Calculated properties

Crystal & Symmetry & System & Method & Smallest-magnitude principal value of the ¹⁷O hyperfine tensor [MHz] & ¹⁷O principal hyperfine coupling constant (middle by magnitude) [MHz] & ¹⁷O principal hyperfine coupling constant (largest in magnitude) [MHz] & A$_{iso}$^core(¹⁷O) [MHz] \\
\hline
wurtzite ZnO & P63mc & Mg on Zn's site next to a vacancy of Zn, charge 0, spin 1, about C1 symmetry, nucleus: O with 3 Zn at 2.00 to 2.01 Å, 3.66 Å from the atom with the most spin & HSE06 & 34.8 & 35.0 & -152 & 53.7 \\
alpha-quartz SiO2 & P3221 & Tc on Si's site, charge +2, spin 1/2, about C2 symmetry, nucleus: O with 2 Si at 1.58 to 1.63 Å, 4.1 Å from the atom with the most spin, mean of 2 alike & HSE06 & -0.03 & 0.05 & -2.63 & 0.55 \\